Calculated properties

Compound, Symmetry, System, Functional, Remark, Result
"InGaZnO4 (amorphous, quench rate = 270 K/ps)", -, "O atom (bonded to 1 In, 1 Ga and 2 Zn; 3.21 Å from the defect) at interstitial H (charge -1; as H on metal; nearest metals Ga at 1.5 Å, Zn at 2.5 Å, In at 2.6 Å, Zn at 2.9 Å and In at 3.3 Å)", LAK on r²SCAN geometries, "such values missed their lab check; a learned potential made the glass; usually not the lowest form at this charge; the sign means little, as η is near 1", ¹⁷O quadrupole coupling C_Q (eQV_zz/h) -3.07 MHz
the gas-phase dissociative electron attachment e⁻ + W(NH2)2 → W(NH2) + NH2⁻, -, -, PBE0-D3(BJ)//ωB97X-D3(BJ), not checked against measurements; a ground state's spin is unsure, thermochemical reaction threshold ΔE(0 K) 3.59 eV
InTaS2, "P-6m2, hexagonal", relaxed using the r2SCAN functional, LAK, -, average carrier speed at the Fermi level 6.53 ×10⁵ m/s
GeO2 film on the Ge(001) substrate in model 2, -, Ge atom (bonded to 3 O at 1.75 to 1.77 Å and 1 Ge at 2.43 Å; 0.2 Å into the amorphous GeO2 from the interface) in a stack, r²SCAN ΔSCF on HSE06 geometries, atoms' shifts narrowly missed their lab check; one small model of the interface; includes this model's interface dipole, Ge 2p core-level shift with respect to the mean binding energy in the germanium interior 1.36 eV
gaseous acac, -, name: the neutral radical of the acetylacetonato ligand, ωB97M-V without VV10//ωB97X-D3(BJ), -, net dipole moment 2.44 D
"free-standing Hf0.5Zr0.5O2 slab (parent phase: tetragonal P42/nmc, orientation: (112), cation layers: 8)", -, "hkl relative to a 3.6 Å × 3.6 Å × 5.2 Å cell, alternating Hf and Zr cation planes, each surface covered with 3 H2O per 37 Å² cell", one-shot HSE06 on r²SCAN+rVV10 orbitals and geometries, not checked against measurements; it may have no barrier to the lower form; only metastable, ΔE vs. bulk m-phase (P21/c) and free H2O at 0 K 46.8 meV per cation
bare (111) face of copper, -, "reaction SiH3(NiPr2) → C6H16NSi* + H* (by C-H scission; SiH3(NiPr2) = (diisopropylamino)silane) at a full inhibitor layer of aniline (bound by aniline → C6H6N* + ½ H2; 5.4 per nm²), 1.48 nm² periodic slab, gas held at 10 Pa", transition-state theory on optB88-vdW//r²SCAN+rVV10, "not checked against measurements; a surface atom is drawn up, over an unknown barrier; from a constrained structure, not a true saddle; the final products' energy is unknown; with estimated vibrations", "log10 of net reaction events per site per second at 150 °C, disregarding competing reactions -31.8; log10 of net reaction events per site per second at 250 °C, disregarding competing reactions -26.0; log10 of net reaction events per site per second at 350 °C, disregarding competing reactions -22.0"
amorphous ternary oxide containing gallium and zinc in a mole ratio of 1 to 1, -, "Zn atom (neighbours O at 1.89, 1.95, 1.95 and 2.11 Å; nearest metal Zn at 2.81 Å; 2.24 Å from the defect) at an O vacancy (charge +2; the missing O was bonded to 1 Ga and 3 Zn; nearest metals Ga at 2.1 Å, Zn at 2.2 Å, Zn at 2.2 Å, Zn at 2.2 Å and Ga at 3.0 Å)", LAK ΔSCF on r²SCAN geometries, "not checked against measurements; a learned potential made the glass; includes a lasting rearrangement of the glass; without the cell's charged background, about 0.2 eV higher per unit of positive charge", Zn 2p XPS binding energy shift vs. the mean over Zn atoms in the defect-free film 0.07 eV
HfF4(100) + 1 HfF4 unit, -, "reaction Hf* + 4 F* + 3 Hhfac(g) → HfF(hfac)3(g) + 3 HF(g) at the added Hf atom (originally bonded to 6 F), periodic surface cell, 1.52 nm² in area", ωB97M-V//r²SCAN+rVV10, r2SCAN+rVV10 missed its lab check on which materials etch, "overall reaction energy, normalised to the number of atoms removed 1.40 eV"
tetragonal SrTiO3, I4/mcm, "Y on Ti's site, charge -1, atom: O with 1 Ti at 1.85 Å, 1 Y at 2.14 Å and 4 Sr at 2.55 to 3.13 Å, 2.1 Å from the defect", r²SCAN ΔSCF, such values missed their lab check, "O 1s BE shift referenced to the same crystallographic site in the pristine host -0.06 eV; O 1s core-level shift with respect to the site-averaged pristine bulk value -0.05 eV; initial-state component of the oxygen 1s XPS chemical shift, referenced to the same crystallographic site in the defect-free host -0.23 eV; ΔEB(O 1s) due to final-state effects (vs. the same site in the pristine host) 0.17 eV"
1T-HfS2, P-3m1, C on S's site, DD-RSH-CAM, a further charge may be stable, q_max (stable charge states) 2 e; lower limit of the stable charge states -2 e
atomic O on the stepped Ru(10-15) surface, -, "1.0 O atoms/nm², most stable site", rev-vdW-DF2, this method missed its lab check on pure metals, binding energy of O on the surface with respect to gaseous H2O − H2 (negative when exothermic) -0.85 eV
clean (100) facet of MgO, -, "etch step *OH + *OH → *O + H2O(g) (H2O forming from OH and a neighbouring OH; once the site has reacted with 2 HF), simulation box with 1.41 nm² in-plane area", HSE06-D3(BJ)//r²SCAN+rVV10, the initial surface may have a lower form, "calculated electronic gap of the starting thin slab model, counting surface states 4.97 eV; E_HOMO (slab, before reaction, vs. vacuum) -7.19 eV; slab conduction band minimum (CBM) including surface states, relative to vacuum, before reaction -2.22 eV"
amorphous SiO2 with an OH coverage of 4.1 nm⁻², -, "etch step (*O)3Si(OH) + HF(g) + H2O(g) → (*O)2SiF(OH) + *OH + H2O(g) (HF breaking the Si-O back bond, with H2O as the proton's relay), starting geometry around one Si atom: Si-O bonds of 1.59, 1.61, 1.64 and 1.65 Å, in a cell of 1.45 nm²", ωB97M-V//r²SCAN+rVV10, "not checked against measurements; one patch of a glass that a learned potential made; one site of one small amorphous model; the surface is metastable, as it has a lower form", "total co-adsorption energy of the two molecules in the initial state, negative for binding -1.28 eV; reaction energy from the separated reactants to the separated products -1.08 eV; reaction energy ΔE = E(separated products) − E(separated reactants), best site found -1.39 eV; reaction energy to the adsorbed products, referenced to the separated reactants, excluding desorption -1.82 eV"
splitting of CHOH* into co-products CH* and OH* on the (0001) face of cobalt, -, -, optB88-vdW//rev-vdW-DF2, the same calculation in rev-vdW-DF2 missed its lab check, barrier height from the adsorbed reactant to the transition state 0.52 eV
Al8Mo3, C2/m, "jump of one host Mo atom into a neighboring Mo vacancy, 3.63 Å jump with fractional vector 0, -1, 0, from the 4i Mo site to an equivalent one, cell with β = 101°", r²SCAN + a wind-force scattering model, "this method missed its lab check; the scattering model may not suit this case; may be far off, as the crystal has few carriers; the calculated sign isn't robust; its sign is often wrong in transition metals", "wind effective valence times resistivity, K, with the current parallel to the atomic jump (negative sign for a wind force along the electron flow) 1062 μΩ cm"
zinc blende GaN doped with 16.7% In on the cation sites, -, "fully relaxed, single Ga40In8N48 SQS", LDA, not checked against measurements, ΔE vs. wurtzite (B4) 11.6 meV per formula unit
gas-phase ion-pair process e⁻ + Zr(SiCl3)Cl3 → ZrCl3⁺ + SiCl3⁻ + e⁻, -, -, ωB97M-V//ωB97X-D3(BJ), not checked against measurements, thermochemical reaction threshold ΔE(0 K) 7.31 eV
RuSi, "Pm-3m, cubic", "freestanding 0.82 nm thick membrane with (110) surface orientation, made, 4 monolayers", RPBE on rescaled r²SCAN geometries, not checked against measurements, excess energy with respect to bulk at 0 K 0.283 eV/atom; effective surface energy γ_eff at 0 K (excess energy per nominal area) 1.47 J/m²
monoclinic HfO2, -, "vacant oxygen site next to substitutional carbon on the oxygen site (VO–CO), charge -1, spin 1/2, on the O site with 4 Hf at a mean 2.20 Å and the O site with 3 Hf at a mean 2.08 Å, about C1 symmetry, nucleus: Hf with 5 O at 2.09 to 2.20 Å and 1 C at 2.11 Å, 4.1 Å from the atom with the most spin", r²SCAN on HSE06 geometries, -, N↑ − N↓ in the atom's Voronoi cell 0.149 electrons
AlAs, "F-43m, cubic", "slip by 1/2[1-10] on the (111) plane, shuffle-set slip, 10×10²⁰ valence-band holes per cubic centimeter", PBEsol on r²SCAN geometries, not checked against measurements, "unstable stacking energy, atoms relaxed laterally as well as along the fault normal 845 mJ/m²"
"Pbcn TiO2 (100) slab model (α-PbO2 prototype, 5 cation layers, no substrate)", -, "Miller indices referred to a 4.5 × 5.5 × 4.9 Å cell, clean surface", r²SCAN+rVV10, not checked against measurements, "surface stress σs parallel to the 4.88 Å side of the cell (+ tensile, − compressive) -5.82 N/m; surface stress in the in-plane direction orthogonal to the 4.88 Å edge of the surface cell (positive values tensile) -1.26 N/m; magnitude of the shear component of the surface stress along the 4.88 Å axis 0.00 N/m"
single Zr adatom on a free-standing pristine 1T-ZrS2 monolayer, -, -, r²SCAN+rVV10, this method missed its lab check; may not be converged, "binding energy at the most stable site, relative to the free atom (positive = bound) 5.39 eV; transition-state energy for penetration relative to the free atom -2.81 eV; formation energy at the most stable site, referenced to bulk Zr 0.56 eV; formation energy of the pass-through transition state, referenced to bulk Zr 3.14 eV"
gaseous BaI, -, name: barium monoiodide, r²SCAN-D4//ωB97X-D3(BJ), not checked against measurements; the ion may have a lower form; the neutral has a lower form, AIE 4.96 eV
neutral Fe atom interacting with a neutral Ta atom in vacuum, -, "lowest-energy state found, zero impact parameter, as a function of c.m. collision energy", scalar-relativistic r²SCAN, not checked against measurements, internuclear separation at closest approach for E = 300 eV 0.836 angstrom; internuclear separation at closest approach for E = 1000 eV 0.635 angstrom; internuclear separation at closest approach for E = 3000 eV 0.4605 angstrom
180° domain boundary on (21-30) in wurtzite Ga0.750Sc0.250N, -, "stepped IDB* (a kink each 2½ cells), propagating through movement of those kinks, one randomly drawn configuration (216 sites)", HSE06 on r²SCAN+rVV10 geometries, not checked against measurements, domain wall energy per unit area 257 mJ/m²
bare TiN(100), -, "O atom (bonded to H and C; donating an H bond to N) of intact adsorbed EtCOOH, coverage 0.86 per nm²", r²SCAN ΔSCF on r²SCAN+rVV10 geometries, "not checked against measurements; at best metastable, as a reacted form is lower", "initial-state part of the O 1s shift (relative to O bonded to H and C in gaseous EtCOOH, after adding the adsorbate-free surface's work function) -0.25 eV"
Si2N2O, "Cmc21, orthorhombic", "substitutional antimony on the silicon site (SbSi), charge 0, spin 1/2, about C1 symmetry, nucleus: Si with 1 O at 1.63 Å and 3 N at 1.69 to 1.72 Å, 3.07 Å from the atom with the most spin", HSE06, -, N↑ − N↓ in the atom's Voronoi cell 0.005 electrons; Ns↑ − Ns↓ in the atom's PAW sphere -0.001 electrons; Nd↑ − Nd↓ in the atom's PAW sphere 0.003 electrons
[001] symmetric tilt boundary Σ17(530) in Au (fcc), -, -, RPBE, the same calculation in r2SCAN missed its lab check, "grain-boundary energy, γGB 0.346 J/m²"
extra zinc atom in amorphous SiOₓ where x = 1.5, -, "q = 0 e, averaged over the simulation cells", r2SCAN, the glass is a bond-switching model, "total spin magnetic moment at the top of the migration barrier 0 Bohr magnetons; nearest-neighbour distance of Zn at the migration saddle point 2.44 angstrom; E_strain(TS) of the amorphous host, migration 0.40 eV"
the reaction Ni(PF3)4* → Ni(PF3)3* + PF3* on Al/Ni-terminated NiAl(110) precovered with 4.9 Al(CH3) per nm², -, 1.64 nm² cell, r²SCAN+rVV10//rev-vdW-DF2, "the same calculation in rev-vdW-DF2 missed its lab check on clean surfaces' barriers; only an estimate, as no saddle converged; the clean surface's cell may differ in width", "change in transition-state energy from the clean surface, with both energies relative to the gas -1.08 eV"
ZnO, P63mc, "basal 90° Shockley partial, Burgers vector 1/3⟨1-100⟩, line along ⟨11-20⟩, glide plane (0001), lowest core structure found, dipole array with cores 15 Å apart", r2SCAN, not checked against measurements, "(ΔV/V_bulk)_min of the atomic Voronoi cells at the Zn core -3.0 %; maximum Voronoi volumetric strain of an atom at the Zn core, relative to bulk 15.7 %"